Calculated properties

tetragonal W4VSb (space group P4/nmm); r²SCAN; density: 14.39 g/cm³; energy above competing phases: 69 meV/atom; cohesive energy: 6.54 eV/atom; states at Fermi level: 0.45 per eV per atom
triclinic Ta4Ir4Sr7KO24 (space group P-1); r²SCAN (remark: the magnetic order is undecided); largest atomic moment: 0.12 μB; magnetisation: 0.02 T; size of the spin polarisation at Fermi level: 62 %; lead of parallel spins over the best other order: 3 meV per magnetic atom
Ca9(HTe)(OH)17 (space group Cm); r²SCAN+rVV10; formation energy: -1.94 eV per atom
TmV17B36 (space group P6/mmm); PBEsol; formation energy: -0.80 eV per atom
monoclinic GaCoPt2 (space group P2/m); r²SCAN (remark: the magnetic order is undecided); largest atomic moment: 2.13 μB; magnetisation: 0.47 T; size of the spin polarisation at Fermi level: 48 %; lead of parallel spins over the best other order: 1.9 meV per magnetic atom
MgHg2Cd2Se5 (space group I-4m2); r²SCAN+rVV10; bulk modulus: 53 GPa
monoclinic hafnium tungstate (space group C2/m); r²SCAN; density: 6.48 g/cm³; energy above competing phases: 35 meV/atom; cohesive energy: 6.78 eV/atom
orthorhombic Rh3BaO6 (space group Cmcm); r²SCAN (remark: the magnetic order is undecided); largest atomic moment: 0.18 μB; magnetisation: 0.00 T; size of the spin polarisation at Fermi level: 0.00 %; lead of parallel spins over the best other order: 0.0 meV per magnetic atom
K2MgO2 (space group Ibam); the study of doping limits (r²SCAN, against HSE06's band edges); p-type doping limit above the valence-band top: -0.24 eV; n-type doping limit below the conduction-band bottom: 1.14 eV
tetragonal La3O4Cl (space group P4/mmm); r²SCAN; net magnetic moment: 0.00 μB per atom
orthorhombic Bi2SCl4 (space group Ima2); r²SCAN+D4; density: 4.70 g/cm³
rhombohedral PbBaTe2 (space group R-3m); r²SCAN+rVV10; volume: 38.6 Å³ per atom
cubic Rh6Ru25Ti17Ge16 (space group I-43m), neutral missing Ti atom, μ_Ti at the Ti-rich limit; r²SCAN; formation energy: -0.14 eV
zircon-type tantalum orthoborate (101); r²SCAN; surface energy: 0.98 J/m²
rhombohedral Mo6SnSe8 (space group R-3); r²SCAN; net magnetic moment: 0.00 μB per atom
monoclinic ThBeN2 (space group P2_1/c); HSE06; calculated least direct gap: 3.45 eV; calculated band gap with spin-orbit coupling: 3.22 eV